According to r²SCAN molecular dynamics, one impact of a neutral 15 eV He atom on bare W(100) (incident along the normal, on a line that passes 1.63 Å from W at the top and 1.06 Å from W 1.5 Å below the top, slab at 0 K, depths below the host's highest atom, negative above it) (remark: one trajectory, not a mean) has an instantaneous slab kinetic energy (t = 116.9 fs) of 3.25 eV, an instantaneous slab kinetic energy (t = 161.6 fs) of 4.52 eV and an instantaneous slab kinetic energy (t = 203.6 fs) of 3.13 eV.
At the r²SCAN molecular dynamics level, one impact of a neutral 6.8 eV Xe atom on uncovered Pt(111) substrate (incidence angle 45° from the surface normal, impact parameters 0.70 and 1.57 Å to two top-layer Pt atoms, slab at 0 K, depth measured from the topmost host atom, positive inward) (remark: one trajectory, not a mean) shows an instantaneous slab kinetic energy (t = 129.4 fs) of 0.87 eV, an instantaneous slab kinetic energy (t = 141.4 fs) of 1.83 eV, an instantaneous slab kinetic energy (t = 201 fs) of 1.41 eV, an instantaneous slab kinetic energy (t = 230.1 fs) of 1.09 eV, an instantaneous slab kinetic energy (t = 259.1 fs) of 1.08 eV and an instantaneous slab kinetic energy (t = 317.6 fs) of 1.41 eV.
According to r²SCAN molecular dynamics, one impact of a neutral 25 eV Ar atom on Si(100)-(2×1), with one Br on each dimer atom (incident along the normal, aimed at a point 0.1 Å from the highest Si atom, on a line that passes 0.77 Å from Br 2.1 Å above the top and 0.10 Å from Si at the top, slab at 0 K, depths below the host's highest atom, negative above it) (remark: one trajectory, not a mean) has an instantaneous slab kinetic energy (t = 39.3 fs) of 13.77 eV, an instantaneous slab kinetic energy (t = 50.3 fs) of 14.77 eV, an instantaneous slab kinetic energy (t = 67 fs) of 16.95 eV, an instantaneous slab kinetic energy (t = 81.9 fs) of 15.70 eV, an instantaneous slab kinetic energy (t = 95.2 fs) of 13.09 eV and an instantaneous slab kinetic energy (t = 108.8 fs) of 10.79 eV.
At the r²SCAN molecular dynamics level, one impact of a neutral 42 eV Ar atom on (0001)-oriented graphite (θ = 0° from the surface normal, impact parameters b$_1$ = 0.08 Å and b$_2$ = 1.36 Å (both top-layer C), T$_{slab}$ = 0 K, depth = 0 at the topmost host atom, negative above) (remark: one trajectory, not a mean) shows an instantaneous slab kinetic energy (t = 0.9 fs) of 0.00 eV, an instantaneous slab kinetic energy (t = 5.5 fs) of 0.00 eV, an instantaneous slab kinetic energy (t = 10.1 fs) of 0.04 eV, an instantaneous slab kinetic energy (t = 15 fs) of 0.96 eV, an instantaneous slab kinetic energy (t = 19.8 fs) of 7.66 eV and an instantaneous slab kinetic energy (t = 22.3 fs) of 14.43 eV.
According to r²SCAN molecular dynamics, one impact of a neutral 5 eV Cl atom on fluorinated monoclinic HfO2(-111), with 18.3 F per nm² (incident along the normal, on a line that passes 1.14 Å from F 1.0 Å above the top and 1.30 Å from Hf 0.5 Å below the top, slab at 0 K, depths below the host's highest atom, negative above it) (remark: the total energy wasn't well conserved; one trajectory, not a mean) has an instantaneous slab kinetic energy (t = 93.8 fs) of 1.57 eV, an instantaneous slab kinetic energy (t = 129.8 fs) of 1.91 eV, an instantaneous slab kinetic energy (t = 171.8 fs) of 1.83 eV, an instantaneous slab kinetic energy (t = 213.8 fs) of 2.30 eV, an instantaneous slab kinetic energy (t = 255.8 fs) of 2.07 eV and an instantaneous slab kinetic energy (t = 294.8 fs) of 1.75 eV.